First-principles data

Calculations on a free-standing slab model of the anatase (I41/amd) TiO<sub>2</sub> (110) surface containing 12 cation layers (with 3 H2O taken up on each face per 25 Å² cell) with PBEsol on r²SCAN+rVV10 geometries (remark: not checked against measurements; these methods wrongly put other TiO2 phases below rutile) yield an energy relative to the bulk rutile (P42/mnm) phase and free H2O at 0 K of -277.4 meV per cation and an energy of the crystal that it was cut from relative to the bulk rutile (P42/mnm) phase of -63.4 meV per cation.